Calculated properties

## AcTaO₄ (Cmc2₁)
r2SCAN+rVV10 results
crystallographic density D_x: 9.29 g/cm³
E_coh: 7.51 eV atom⁻¹

## BaIrBe (P4/nmm)
r2SCAN+rVV10 results
crystallographic density D_x: 8.62 g/cm³
E_compound − E_competing phases: 232 meV per atom
E_coh: 4.74 eV atom⁻¹
N(E_F): 0.42 per eV per atom

## CdCl₂ (P3̄m1)
r2SCAN+rVV10 results
crystallographic density D_x: 4.11 g/cm³
E_compound − E_competing phases: -133 meV per atom
E_coh: 2.75 eV atom⁻¹
experiment: CdCl2 (R-3m): density 4.08 g/cm³, cohesive energy 2.57 eV per atom (heats of formation)

## Rb2Ti2As2H (I4/mmm)
r2SCAN+rVV10 results
crystallographic density D_x: 4.50 g/cm³
E_coh: 3.56 eV atom⁻¹
N(E_F): 0.35 per eV per atom